First-principles data

BaGeF4 [P4/nmm] | r²SCAN | total magnetic moment per atom: 0.00 μ_B/atom
RbK2As7 [Cc] | r²SCAN | total magnetic moment per atom: 0.00 μ_B/atom
EuGe [Pnma] | PBE | total magnetic moment per atom: 3.56 μ_B/atom
akimotoite (MgSiO3) [R-3] | r²SCAN | total magnetic moment per atom: 0.00 μ_B/atom
cesium fluorochromate (CsCrO3F) [Cc] | r²SCAN | total magnetic moment per atom: 0.00 μ_B/atom
Tl2MnCl5 [P4/mmm] | r2SCAN+U | total magnetic moment per atom: 0.00 μ_B/atom
Re3Cl13 [P1] | r2SCAN+rVV10 | total magnetic moment per atom: 0.00 μ_B/atom
MoPrO3 [Pnma] | r2SCAN+U (remark: 4f moments left out) | total magnetic moment per atom: 0.00 μ_B/atom
MnSb2Se4 [C2/m] | r²SCAN | total magnetic moment per atom: 0.00 μ_B/atom
cubic iron diselenide | r²SCAN | total magnetic moment per atom: 0.00 μ_B/atom
lead(II) selenide (PbSe) [I4_1/amd] | r2SCAN+rVV10 | total magnetic moment per atom: 0.00 μ_B/atom
PbTh3N [Pm-3m] | r²SCAN | total magnetic moment per atom: 0.00 μ_B/atom
B2 CuZr | r²SCAN | total magnetic moment per atom: 0.39 μ_B/atom
Cu2BaSe2 [I4/mmm] | r²SCAN | total magnetic moment per atom: 0.00 μ_B/atom
InCd3RbO5 [P2/m] | r²SCAN | total magnetic moment per atom: 0.00 μ_B/atom
CuTaSe2 [P63mc] | r²SCAN | total magnetic moment per atom: 0.00 μ_B/atom
FeMnCu2S4 [Cm] | r²SCAN | total magnetic moment per atom: 0.00 μ_B/atom
Ni8CoY3 [R-3m] | r²SCAN (remark: the magnetic order is undecided) | total magnetic moment per atom: 0.23 μ_B/atom
Bi2HgTe3 [R-3m] | r2SCAN+rVV10 | total magnetic moment per atom: 0.00 μ_B/atom
Pb2BaF6 [P-62m] | HSEsol | total magnetic moment per atom: 0.00 μ_B/atom
PtGeTe [Pca2_1] | r2SCAN+rVV10 | total magnetic moment per atom: 0.00 μ_B/atom
Zn4Pd3 [C2/m] | r²SCAN | total magnetic moment per atom: 0.00 μ_B/atom
PdNiCo2 [I-4] | r²SCAN | total magnetic moment per atom: 1.23 μ_B/atom
Y3O4Cl [Cmcm] | HSE06 | total magnetic moment per atom: 0.00 μ_B/atom
Li3BF6 [P2_1/m] | PBE | total magnetic moment per atom: 0.00 μ_B/atom
V4B3C2 [Cmcm] | PBE | total magnetic moment per atom: 0.00 μ_B/atom
MnZnCl4 [P2/m] | r2SCAN+U+rVV10 | total magnetic moment per atom: 0.00 μ_B/atom
CaSrSb [Pnma] | r2SCAN+rVV10 | total magnetic moment per atom: 0.33 μ_B/atom
MoBr2Cl [Fddd] | r2SCAN+U+rVV10 | total magnetic moment per atom: 0.00 μ_B/atom
germanium tetrahydride (GeH4) [I4/mmm] | r2SCAN+D4 | total magnetic moment per atom: 0.00 μ_B/atom
ReTeSe [F-43m] | r²SCAN | total magnetic moment per atom: 0.00 μ_B/atom
Ir2CoCaB2 [Cmmm] | r²SCAN | total magnetic moment per atom: 0.00 μ_B/atom